Calculated properties

1. porous low-k organosilicate glass (SiCOH) with two methyl groups per three Si atoms (simulated as Si27C18O45H54), one CO2 molecule, at one cell's lowest site, centred 2.99 Å from the nearest atom of the undisturbed glass, closest contact O to H 2.53 Å, at rest: r²SCAN+rVV10 (remark: the glass is a bond-switching model) net charge of the molecule from Bader analysis -0.01 e, maximum intramolecular bond distance 1.168 angstrom, largest atomic displacement u_max (glass atoms only) 0.23 angstrom, glass strain energy 0.02 eV
2. a-SiO2, one H2O molecule, at one cell's lowest site, centred 2.94 Å from the nearest atom of the undisturbed glass, closest contact H to O 2.23 Å, at rest: r²SCAN+rVV10 (remark: a learned potential made the glass) net charge of the molecule from Bader analysis 0.00 e, maximum intramolecular bond distance 0.969 angstrom, largest atomic displacement u_max (glass atoms only) 0.10 angstrom, glass strain energy 0.05 eV
3. CH2-bridged OSG (SiCOH) with CH2 at 25% of the bridging sites (modeled as Si32C16O48H32), one CO molecule, at one cell's bottleneck, in a ring of 8 Si, 2 C and 6 O atoms, centred 1.32 Å from the nearest atom of the undisturbed glass, closest contact O to H 2.35 Å, at the transition state: r²SCAN+rVV10 (remark: the glass is a bond-switching model; the top is approximate, as no saddle converged) net charge of the molecule from Bader analysis -0.03 e, separation of the bonded atoms in the molecule 1.141 angstrom, largest atomic displacement u_max (glass atoms only) 1.42 angstrom, glass strain energy 0.40 eV
4. Si22C22O33H66 supercell representing low-k OSG (SiCOH) with one terminal methyl per Si, one triplet O2 molecule, at one cell's lowest site, centred 2.71 Å from the nearest atom of the undisturbed glass, closest contact O to H 2.53 Å, at rest: r²SCAN+rVV10 (remark: the glass is a bond-switching model; the search can miss sites where the gas takes an electron or reacts) net charge of the molecule from Bader analysis -0.03 e, ratio of the molecule's spin magnetic moment to its gas-phase value 0.99, separation of the bonded atoms in the molecule 1.224 angstrom, largest atomic displacement u_max (glass atoms only) 0.24 angstrom, glass strain energy 0.01 eV
5. amorphous hydrogenated carbon (a-C:H) containing 36 at.% hydrogen (C96H54 model), one NH3 molecule, at one cell's lowest site, centred 2.6 Å from the nearest atom of the undisturbed glass, closest contact H to H 2.43 Å, at rest: r²SCAN+rVV10 (remark: the glass is a bond-switching model; for the intact gas, which may also react with the glass) net charge of the molecule from Bader analysis 0.00 e, maximum intramolecular bond distance 1.023 angstrom, largest atomic displacement u_max (glass atoms only) 0.02 angstrom, glass strain energy 0.00 eV
6. amorphous hydrogenated silicon carbonitride (a-SiCN:H) containing 21 at.% hydrogen (Si46N32C26H28 model), one HF molecule, at one cell's lowest site, centred 2.47 Å from the nearest atom of the undisturbed glass, closest contact H to N 1.53 Å, at rest: r²SCAN+rVV10 (remark: the glass is a bond-switching model; for the intact gas, which may also react with the glass) net charge of the molecule from Bader analysis -0.12 e, separation of the bonded atoms in the molecule 1.009 angstrom, largest atomic displacement u_max (glass atoms only) 0.05 angstrom, glass strain energy 0.10 eV
7. a-Si4O5N2, one NO molecule, at one cell's lowest site, centred 2.6 Å from the nearest atom of the undisturbed glass, closest contact N to O 2.75 Å, at rest: r²SCAN+rVV10 (remark: a learned potential made the glass; the search can miss sites where the gas takes an electron or reacts) net charge of the molecule from Bader analysis -0.02 e, ratio of the molecule's spin magnetic moment to its gas-phase value 0.95, separation of the bonded atoms in the molecule 1.161 angstrom, largest atomic displacement u_max (glass atoms only) 0.11 angstrom, glass strain energy 0.04 eV
8. amorphous Si36F8O68 representing fluorosilicate glass (SiOF) with 7 at.% F, one Cl2 molecule, at one cell's bottleneck, in a ring of 8 Si and 8 O atoms, centred 2.44 Å from the nearest atom of the undisturbed glass, closest contact Cl to O 2.84 Å, at the transition state: r²SCAN+rVV10 (remark: the glass is a bond-switching model) net charge of the molecule from Bader analysis 0.00 e, separation of the bonded atoms in the molecule 1.974 angstrom, largest atomic displacement u_max (glass atoms only) 0.53 angstrom, glass strain energy 0.59 eV